- Ge3PdPt5 (Amm2, No. 38): DFT (PBE) mean density of states in a window of roughly ±0.2 eV centred on E_F 0.230 states/eV per atom
- In4Au3P7 (R3m): MS2 (remark: doubtful: it includes the strain energy of another functional's geometry) E_form 0.13 eV atom⁻¹
- Mo5N8W3 (Pmm2, No. 25), Pmm2 order with 44% unlike pairs: r2SCAN+SOC (remark: doubtful: it includes the strain energy of another functional's geometry) total-energy difference E − E(ordered Pm) -0.109 meV atom⁻¹
- CuHg3 (I4/mmm, No. 139): MACE-MPA-0 (machine-learned potential) cell volume per atom 20.7 Å³/atom
- AgNa3O2 (R-3m): AM05 (remark: without LO-TO splitting) maximum zone-center phonon frequency (no LO-TO splitting) 496 1/cm
- CuAu-ordered InGaP2 (P-4m2): DFT (PBE) cell volume per atom 23.5 Å³/atom
- WGeSi (Cm), -1% biaxial strain in the (001) plane: DFT-LDA mean density of states in a window of roughly ±0.2 eV centred on E_F 0.200 states/eV per atom
- Al2BrClSe2 (Pmm2, No. 25): r2SCAN meta-GGA (remark: doubtful: it includes the strain energy of another functional's geometry) E_form -1.19 eV atom⁻¹
- IPSn (Cm, No. 8), +1.12% shear strain between [010] and [001]: HSE06@PBE theoretical minimum direct band gap 1.077 eV
- Mg7Zr (Fm-3m, No. 225): DFT (PBE) crystallographic density D_x 2.386 g/cm³, ⟨d_NN⟩ 3.180 Å, lattice constant a 8.994 Å, Zr-site bond length averaged over the 12 nearest neighbours 3.180 Å
- AsGa4P3 (R-3m, No. 166), on the lattice of In4P3As: DFT (PBEsol) ⟨d_NN⟩ 2.645 Å, Ga-site bond length averaged over the 6 nearest neighbours 2.765 Å
- CuH2NaTe2 (Pccm, No. 49): WC E_form -0.03 eV atom⁻¹